Simulation summary

La8Si5Sb (I-4), 121Sb Mössbauer spectrum | r²SCAN | isomer shift (IS) at the Sb site relative to InSb 1.13 mm/s | Sb Mössbauer quadrupole coupling constant e²qQ -2.70 mm/s | V_zz at the Sb nucleus 6.17 ×10²¹ V/m² | asymmetry parameter η of the Sb EFG tensor 0.00
monoclinic SrSnI4 (strontium tin iodide) (C2/m) | r2SCAN+rVV10 shifted to the HSE06 gap | optical absorption edge at 1 μm⁻¹ (direct transitions only) 3.03 eV | calculated absorption edge offset above E_g 0.19 eV | optical absorption edge at 10 μm⁻¹ (direct transitions only) 3.52 eV | 589 nm absorption coefficient due to k-conserving transitions 0.00 per μm | ideal solar cell efficiency η (thickness L = 0.5 μm, direct absorption) 4.1 %
Y3FeGa3Sn2 (P-62m) | r²SCAN | ⟨q_Bader⟩(Y) 1.57 e | ⟨q_Bader⟩(Fe) -0.61 e | ⟨q_Bader⟩(Ga) -0.39 e | ⟨q_Bader⟩(Sn) -1.46 e
tetragonal KIr2As2 (potassium iridium arsenide) (I4/mmm) | r²SCAN | As quadrupolar coupling constant C_Q (absolute value) 52.8 MHz | highest nuclear quadrupole resonance frequency of arsenic 26.4 MHz
Ag4SnP10 (R3m) | r²SCAN | g(E_F) 0.018 per eV per atom
monoclinic Ga2ZrBr6 (gallium zirconium bromide) (P21/c) | r2SCAN+rVV10 | formation energy from the elements -1.13 eV per atom
orthorhombic Sc3AlO (scandium aluminum oxide) (Cmcm) | r²SCAN | volume-normalized absorption cross section of a small nanosphere in water (400–700 nm) 22 μm²/μm³ | volume-normalized absorption cross section of a small nanosphere in water (700–1350 nm) 7.9 μm²/μm³
hexagonal BaPdTe (barium palladium telluride) (P-6m2) | r2SCAN+rVV10 | bulk modulus 58 GPa
orthorhombic V6FeAl intermetallic (Amm2) | r²SCAN | Weiss temperature -1270 K
Au8InSi2 (C2/m) | r²SCAN | ⟨q_Bader⟩(Au) -0.35 e | ⟨q_Bader⟩(In) 0.85 e | ⟨q_Bader⟩(Si) 0.99 e
tetragonal AgMg2InTe4 (silver magnesium indium telluride) (I-42m) | r²SCAN | r2SCAN gap without SOC 1.68 eV
hexagonal Sc4GeN3 (P63/mmc) | r²SCAN | real relative permittivity (n² − k²) at 633 nm -2.3 | imaginary part of the dielectric constant at a wavelength of 633 nm 7.5